crystal	symmetry	case	method	remark	energy of substitution [eV]
ordered Cd$_{0.125}$Zn$_{0.875}$Te	Cm, no. 8	Cu on the Zn site (site 6 of 7), site fraction 1/21	r²SCAN	-	1.33
PtSr$_{2}$NSb	P4/mmm, no. 123	Sn on the Sb site, site fraction 1/6	r²SCAN	-	1.13
Pt$_{4}$TiS$_{3}$Se$_{7}$	P3m1, no. 156	I on the S site (site 1 of 3), site fraction 1/9	rVV10	-	0.64
Ag$_{5}$Pt$_{7}$	Cm, no. 8	Zn on the Pt site (site 5 of 7), site fraction 1/21	MACE-MPA-0 (machine-learned potential)	-	-0.92
NbTe$_{5}$	Cmcm, no. 63	Ta on the Nb site, site fraction 1/6	r2SCAN+rVV10	-	0.39
Ti3Se4	P63/m	Re substituting for Ti, 1 in 12	rev-vdW-DF2	doubtful: it includes the strain energy of another functional's geometry	3.13
B1 YN	-	Au on the Y site, site fraction 1/16	GGA-PBEsol	-	6.85
Ti$_{2}$ScSr$_{3}$O$_{9}$	P$\bar{3}$m1, no. 164	N on the O site (next to 2 Ti), site fraction 1/18	GGA-PBEsol	-	4.80
RuIrCo	I4mm	Au substituting for Ru, 1 in 9	LDA	doubtful: it includes the strain energy of another functional's geometry	0.95
Cu$_{2}$CaSb$_{2}$O$_{4}$Se$_{2}$	P$\bar{1}$, no. 2	P on the Se site, site fraction 1/8	rVV10	doubtful	0.92
D022 VAl3	I4/mmm	Pt substituting for Al (site 1 of 2), 1 in 27	rSCAN	doubtful: it includes the strain energy of another functional's geometry	-0.05
wurtzite GaAs	-	Bi on the As site, site fraction 1/24	PET-OMat-S (machine-learned potential)	-	1.16